Computed values

When ordered AlP0.5As0.25Sb0.25 (space group #38) is calculated with r²SCAN, the cell length a is 4.029 Å, the b-axis length is 8.064 Å and the c-axis lattice parameter is 11.41 Å.